Calculated properties

transition-state theory on ωB97M-V//r2SCAN+rVV10 predicts that the reaction O-H* + AlMe2(OiPr) → O-AlMe(OiPr)* + CH4 (AlMe2(OiPr) = isopropoxodimethylaluminium) at a full inhibitor layer of (dimethylamino)trimethylsilane (bound by SiMe3(NMe2) + H* → SiC3H9* + C2H7N; 2.8 per nm²) on amorphous SiO2 with 4.1 OH/nm² (in-plane cell area 1.45 nm², pressure of the gas 10 Pa) (remark: not checked against measurements; one patch of a glass that a learned potential made; the slab has a lower form; with estimated vibrations) has a log10 of the rate constant of the reaction from the adsorbed state in s⁻¹ (250 °C) of 1.4.